Simulation summary

crystal, space group, case, theory, remark, result
VKCl6, "I-4, no. 82", -, r2SCAN+rVV10, -, calculated VBM–CBM gap 1.01 eV
L21 AlPd2Sc, -, -, r2SCAN, -, ρ 7.41 g/cm^3; formation energy with respect to competing phases -34 meV/atom; cohesion energy 4.92 eV per atom; total density of states (TDOS) at E_F 0.46 per eV per atom
CdMg2S3, "Cmc21, no. 36", -, r2SCAN, -, electron effective mass for density of states calculations 0.27 m₀; DOS effective mass m_d* for holes 2.64 m₀; closest approach in energy of the next band to the lowest conduction band in the vicinity of the CBM 1.18 eV; minimum directional electron effective mass 0.27 m₀; electron effective mass in the heaviest direction 0.29 m₀; magnitude of the exchange splitting of the conduction band edge 0.00 eV
CuCsGeSe3, "Fddd, no. 70", -, HSE06, -, calculated lowest direct bandgap 1.90 eV; ρ 3.82 g/cm^3; formation energy with respect to competing phases 51 meV/atom
Mg2NiO3, Immm, "temperature: 300, grain: 20", Boltzmann equation in r2SCAN+U, without scattering by spins, "κ_l,avg (300 K, phonon BTE, r2SCAN+U) 32.52 W/(m·K); smallest principal value of the lattice thermal conductivity tensor at 300 K from the Boltzmann transport equation with r²SCAN+U 28.22 W/(m·K); ratio of κ_ph along the most conductive direction to that along the least conductive (300 K, Boltzmann equation, r²SCAN+U) 1.25; orientationally averaged lattice contribution to the thermal conductivity for a crystallite size of 20 nm at 300 K (DFT+U, r2SCAN functional) 9.0 W/(m·K)"
TlNbO3, R3m, -, HSE06, -, calculated lowest direct bandgap 2.25 eV
Al3AgAs2Se2, "P-4m2, no. 115", -, HSE06, -, lattice thermal conductivity along the most conductive direction at 300 K from the Boltzmann transport equation with HSE06 4.13 W/(m·K); proportion of κ_lat remaining with grain-boundary scattering in 50 nm grains at 300 K (HSE06 hybrid functional) 63 %
AlGaHgGeAs4 (102), "P-421m, no. 113", -, r2SCAN, -, IP 5.25 eV
HoCoSi, Pnma, -, r2SCAN, -, bulk modulus K 102 GPa
CoPrCsS3, "Cmcm, no. 63", -, HSE06, 4f levels left out, calculated lowest direct bandgap 2.45 eV
WCu3SbTe3, "R3m, no. 160", -, r2SCAN, -, magnetic moment 0.00 Bohr magnetons per atom
TaScLaNaO6, "Pc, no. 7", -, LDA, without LO-TO splitting, highest Γ-point phonon frequency 824 1/cm